compound & space group & functional & result \\
\hline
Ni$_{9}$LaCa$_{2}$ & #166 & r2SCAN meta-GGA & average QTAIM atomic volume of Ca 12.4 Å^3; average QTAIM atomic volume of La 19.3 Å^3; average QTAIM atomic volume of Ni 14.4 Å^3 \\
AgBrCl$_{2}$ & #166 & r²SCAN+rVV10 & average QTAIM atomic volume of Ag 19.0 Å^3; average QTAIM atomic volume of Br 34.3 Å^3; average QTAIM atomic volume of Cl 26.4 Å^3 \\
ZnAuCa$_{2}$N & #11 & r2SCAN meta-GGA & average QTAIM atomic volume of Ca 13.7 Å^3; average QTAIM atomic volume of Au 35.9 Å^3; average QTAIM atomic volume of Zn 15.2 Å^3; average QTAIM atomic volume of N 17.8 Å^3 \\
GaMgIO$_{6}$ & #163 & r2SCAN meta-GGA & average QTAIM atomic volume of Mg 5.1 Å^3; average QTAIM atomic volume of Ga 6.8 Å^3; average QTAIM atomic volume of I 8.2 Å^3; average QTAIM atomic volume of O 13.0 Å^3 \\
Tl2HfCl6 & Fm-3m & r²SCAN+rVV10 & average QTAIM atomic volume of Tl 30.4 Å^3; average QTAIM atomic volume of Hf 11.2 Å^3; average QTAIM atomic volume of Cl 28.4 Å^3 \\
IrBiSr$_{2}$O$_{6}$ & #148 & r2SCAN meta-GGA & average QTAIM atomic volume of Sr 16.7 Å^3; average QTAIM atomic volume of Bi 16.6 Å^3; average QTAIM atomic volume of Ir 11.4 Å^3; average QTAIM atomic volume of O 13.6 Å^3 \\
AuCoSe$_{2}$ & #166 & r2SCAN meta-GGA & average QTAIM atomic volume of Co 10.2 Å^3; average QTAIM atomic volume of Au 26.6 Å^3; average QTAIM atomic volume of Se 21.0 Å^3 \\
CaAl$_{2}$N$_{8}$H$_{16}$ & #7 & r²SCAN+rVV10 & average QTAIM atomic volume of Ca 12.8 Å^3; average QTAIM atomic volume of Al 3.9 Å^3; average QTAIM atomic volume of N 18.6 Å^3; average QTAIM atomic volume of H 4.2 Å^3 \\